DFT results

Within r²SCAN with semicore states, an O atom (bonded to 4 In at 2.16 to 2.26 Å) in amorphous InGaZnO_x (In/Ga/Zn molar ratio 4/1/1) (non-defective cell, melt-quench realization 2) (remark: such values missed their lab check; a learned potential made the glass) is found to have a C_Q(¹⁷O) of 1.86 MHz.

Within r2SCAN meta-GGA, O at an interstitial site paired with O at an interstitial site in 4H-silicon carbide (4H, q = -2, Cs symmetry) is found to have an oxygen–carbon bond distance in the defect center of 1.435 angstrom, a mean separation of 2 neighboring silicon atoms from the defect's oxygen atom closest to silicon of 1.778 angstrom and a total spin moment m_spin of 0 μB.

Within harmonic transition-state theory on RPBE//rev-vdW-DF2, the reaction HF* → F* + H* on Rh(111) precovered with 13.9 F per nm² (1.01 nm² cell) is found to have a common logarithm of the reaction probability per surface collision from the gas phase at 300 °C, layer blocking not included of -31.2.

Within HSE06 ΔSCF on r²SCAN+rVV10 geometries, a surface Hf atom (bonded to 3 O and 4 F, and to O of the adsorbate; 2.1 Å below the adsorbate-free surface's top heavy atom) beside intact adsorbed MoO2Cl2 on fluorinated m-HfO2(-111) at a coverage of 18.3 F atoms nm⁻² (adsorbed at an areal density of 0.76/nm²) (remark: its lab check passed, but had no case like this; the surface is metastable, as it has a lower form; its calibration, in a metal, may not carry over; a bond of the surface opens; less sure for a transition metal in a compound) is found to have an EB(Hf 4f7/2) (adsorbate-free surface E_vac = 0, calibrated to one experimental line) of 24.85 eV.

Within RPBE, a single Ti adatom on Co(0001) is found to have a closest Co separation at the diffusion saddle point (lowest-barrier hop) of 2.23 angstrom, a hTS of the easiest hop (zero at the clean surface's outermost atom) of 1.76 angstrom, a net atomic charge from Bader analysis at the saddle of the easiest hop of 0.93 e and a magnitude of the adatom's Hirshfeld magnetic moment (spin only) at the easiest hop's transition state of 1.23 μB.

HCl adsorbed on the Si-terminated NbSi2(10-12) surface was studied in rev-vdW-DF2, where its d_Cl–H of the adsorbed species equals 1.31 angstrom.

Within transition-state theory on rev-vdW-DF2//r²SCAN+rVV10, the reaction SiH4(g) → SiH3* + H* (dissociative adsorption) at neighbouring atoms of two dimers in one row (bare Si and bare Si) on clean Si(001)-(2×1) (2.36 nm² supercell) (remark: r2SCAN+rVV10 missed its lab check on barriers; a state with two lone dangling bonds may have a lower, spin-polarized form) is found to have a common logarithm of the barrier-crossing frequency per free site, in s⁻¹, from the gas at 1 Torr and 400 °C of 2.6, a common logarithm of the barrier-crossing frequency per free site, in s⁻¹, from the gas at 1 Torr and 600 °C of 2.7, a common logarithm of the barrier-crossing frequency per free site, in s⁻¹, from the gas at 1 Torr and 800 °C of 2.9, a common logarithm of the barrier-crossing frequency per free site, in s⁻¹, from the gas at 1 Torr and 1000 °C of 3.0, a base-10 logarithm of the rate constant (s⁻¹) at 400 °C, with the adsorbed state as the initial state of 9.7 and a base-10 logarithm of the rate constant (s⁻¹) at 600 °C, with the adsorbed state as the initial state of 10.3.

Within ωB97X-D3(BJ), gaseous MoCl3I⁻ (quartet, anion of: trichloroiodomolybdenum) is found to have a maximum Hirshfeld atomic spin population for Cl of 0.14 and a Hirshfeld spin density on I of 0.15.

Within HSE06 hybrid DFT, wz-Al0.67Sc0.33N with a cation-site B concentration of 16.7% (stress-free, Al24Sc16B8N48 SQS supercell, one configuration) (remark: not checked against measurements) is found to have a lattice parameter a of 3.219 angstrom and a c lattice parameter of 4.843 angstrom.

Within scalar-relativistic PBE0, an isolated pair of neutral Sr and Zr atoms (lowest electronic state found, relative to the separate atoms) (remark: not checked against measurements) is found to have an energy relative to the separated atoms at R = 0.3 Å of 9480.7 eV, an energy relative to the separated atoms at R = 0.35 Å of 6324.3 eV, an energy relative to the separated atoms at R = 0.4 Å of 4440.5 eV, an energy relative to the separated atoms at R = 0.45 Å of 3241.5 eV, an energy relative to the separated atoms at R = 0.5 Å of 2319.2 eV and an energy relative to the separated atoms at R = 0.6 Å of 1262.4 eV.

As at an interstitial site in alpha-quartz germanium dioxide was studied in DD-RSH-CAM (remark: a lower state may be missing; a further charge may be stable; this method missed its lab check), where its lowest stable charge state q equals -1 e.

Within r²SCAN on r²SCAN+rVV10 geometries, lanthanum substituted on the hafnium site at the 180° domain wall on (010) in ferroelectric Pca2_1 Hf0.5Zr0.5O2 (with the tetragonal pattern reversed and the polar layers in register, which is locally Pbca, cations ordered in planes that alternate along c, at +1% biaxial strain across the polar axis, charge -1, defect at (0, 0, 0) of the non-polar parent's cell, one defect per 53 Å² of wall) (remark: not checked against measurements; uncorrected for its images' field, which can attract the wall) is found to have an Eb to the domain wall (positive if attractive) of 0.093 eV and a magnitude of the defect energy difference between the two domains of 0.000 eV.

A Ga atom (neighbours O at 1.82, 1.84 and 1.86 Å; nearest metal Ga at 2.94 Å; 1.88 Å from the defect) with the most spin in its sphere at an O vacancy (charge +1; the missing O was bonded to 1 In and 1 Ga; nearest metals Ga at 1.9 Å, In at 1.9 Å, Ga at 2.7 Å, Zn at 3.0 Å and Ga at 3.6 Å) in amorphous InGaZnO_x (In/Ga/Zn molar ratio 1/4/1) was studied in LAK on r²SCAN geometries (remark: not checked against measurements; a learned potential made the glass; the isotropic part lacks core polarization; this form is never the stable one in HSE06), where its isotropic hyperfine parameter for ⁶⁹Ga equals 1305 MHz, its principal value of A(⁶⁹Ga) with the smallest magnitude equals 1239 MHz, its ⁶⁹Ga hyperfine principal value (intermediate in magnitude) equals 1241 MHz and its principal value of A(⁶⁹Ga) with the largest magnitude equals 1435 MHz.

gaseous Nb(SH)3⁺ (cation of: tris(sulfanyl)niobium) was studied in ωB97M-V//ωB97X-D3(BJ), where its 2S+1 (ground state) equals 2.

Within r²SCAN-D4//ωB97X-D3(BJ), gaseous BClBr (name: bromochloroboron) is found to have an IP_ad of 7.36 eV.

C at an interstitial site in copper dialuminide (CuAl2) in I4/mcm, tetragonal (CH4/H2 atmosphere at 1 bar per gas, in the absence of compound formation) was studied in r²SCAN+rVV10 on rescaled r²SCAN geometries (remark: not checked against measurements), where its log₁₀ ceq (dissolved C atoms per host atom, T = 100 °C) equals -21.9, its log₁₀ ceq (dissolved C atoms per host atom, T = 400 °C) equals -10.0 and its log₁₀ ceq (dissolved C atoms per host atom, T = 800 °C) equals -4.2.

Substitutional Ge on the Al site paired with substitutional N on the O site in α-alumina (charge 0, atom: Al with 1 N at 1.85 Å and 5 O at 1.87 to 2.00 Å, 1.9 Å from the defect) was studied in r²SCAN ΔSCF (remark: such values missed their lab check, which had only other elements), where its ΔEB(Al 2p) relative to the perfect crystal equals -0.59 eV, its initial-state component of the aluminum 2p XPS chemical shift, referenced to the defect-free host equals -0.48 eV and its final-state contribution to the Al 2p core-level shift relative to the perfect crystal equals -0.11 eV.

the asymmetric 96° grain boundary (1 1 -3)/(-1 2 0) in C54 TiSi2 (with a the shortest axis and c the longest) was studied in r2SCAN meta-GGA (remark: a lower structure may exist), where its circumradius of the largest empty Delaunay sphere through the nuclei equals 2.20 angstrom.

Sc-doped wurtzite GaN with Sc on 16.7% of cation sites, confined to alternate (0001) planes (Ga40Sc8N48 supercell, zero stress) was studied in r2SCAN meta-GGA (remark: not checked against measurements), where its thickness coupling coefficient kt² equals 3.0 %.

the electron-attachment-induced cleavage of vapor-phase Ru(O)H into neutral RuO and the atomic hydrogen anion was studied in r²SCAN-D4//ωB97X-D3(BJ) (remark: not checked against measurements), where its reaction threshold energy from thermochemistry at 0 K equals 2.13 eV.

Within HSE06 hybrid DFT, C at an interstitial site in wurtzite aluminum nitride in P63mc, hexagonal (total magnetic moment 0 μB for q = +2 and 1 μB for q = +1, metastable configuration at q = +2) (remark: other motions may carry the capture; the carrier changes its orbital on the way; one vibration describes it poorly; such barriers missed their lab check, and real ones can be far lower) is found to have an activation barrier for capture of an electron at charge +2, Marcus model of 0.73 eV.

Within optB88-vdW//r²SCAN+rVV10, the reaction Ru(tmm)(CO)3 → Ru(tmm)(CO)2* + CO (Ru(tmm)(CO)3 = tricarbonyl(trimethylenemethane)ruthenium) at a full inhibitor layer of butanal (bound by butanal + H* → C4H9O*; 3.0 per nm²), less one molecule per cell, on hydroxylated m-ZrO2(-111) slab carrying 4.5 bridging OH per nm² (surface cell area 1.33 nm²) (remark: not checked against measurements) is found to have a ΔE‡ relative to the separated reactants of 0.68 eV, an activation energy from the adsorbed state of 1.80 eV, a ΔETS = ETS(with inhibitor) − ETS(without inhibitor), best site on each surface of 0.05 eV, a final-state energy with products adsorbed, relative to reactants at infinite separation of 0.56 eV and a ΔE_rxn (separated reactants → separated products) of 0.57 eV.

Within CCSD(T)//ωB97X-D3(BJ), the reaction NI3(g) + e⁻ → NI2⁺(g) + I(g) + 2e⁻ (remark: not checked against measurements; a ground state's spin is unsure) is found to have a reaction threshold energy from thermochemistry at 0 K of 9.92 eV.

the gas-phase reaction between SiH2I2 and atomic H yielding SiHI2 and H2 by abstraction was studied in CCSD(T)//ωB97X-D3(BJ), where its enthalpy of reaction at 298 K equals -69.0 kJ mol⁻¹.